First-principles data

DD-r2SCANH run on B₆PAs₃Sb₂ (space group P3m1, no. 156) finished: calculated widest gap near the Fermi level = 1.046 eV, calculated gap between filled and empty levels = 1.046 eV
HSE06 hybrid DFT run on H6AsNO4 (space group I-42d), Sn substituting for As, 1 in 4 finished: calculated widest gap near the Fermi level = 4.759 eV, calculated gap between filled and empty levels = 0.000 eV, net spin moment of the cell = 1 μB